Simulation summary

formula & system & method & remark & result \\
\hline
a free-standing (110) film of 4 cation layers cut from tetragonal (P42/nmc) ZrO2 & indexed on a 3.6 × 3.6 × 5.2 Å cell, with 2 × (O replaced by 2 F) on each face per 26 Å² cell & one-shot HSE06 on r2SCAN+rVV10 orbitals and geometries & not checked against measurements; the film left that phase as it relaxed, and what it became depends on the search; the bare film was held to its symmetry & reaction energy ΔE$_r$ of the pristine film with HF, releasing H$_2$O, per O replaced by 2 F (negative if favourable) -2.938 eV \\
t-HfO$_2$ (110) slab in vacuum (P42/nmc, 6 cation layers) & indexed on a 3.6 × 3.6 × 5.2 Å cell, with 2 HF taken up on each face per 26 Å² cell & r2SCAN+rVV10 & not checked against measurements; it may have no barrier to the lower form; the bare film was held to its symmetry; only metastable & integral adsorption energy per HF, starting from the uncovered film (negative for exothermic uptake) -2.700 eV \\
a free-standing (101) film of 8 cation layers cut from polar orthorhombic (Pca21) Hf0.5Zr0.5O2 & polar axis c, Hf and Zr in alternate planes, with 2 H2O taken up on each face per 37 Å² cell & one-shot HSE06 on r2SCAN+rVV10 orbitals and geometries & the same calculation in r2SCAN+rVV10 missed its lab check; includes the effect of the field from its faces' net charge; it may have no barrier to the lower form; only metastable & integral adsorption energy per H$_2$O, starting from the uncovered film (negative for exothermic uptake) -1.553 eV \\